Calculated properties

When trigonal B2NP (space group #156) (pressure: 16 GPa) is calculated with HSE06, the volume is 8.1 Å³/atom. We ran PBEsol on trigonal Si3GeSn2 (space group #156) and found that its K0 is 66 GPa.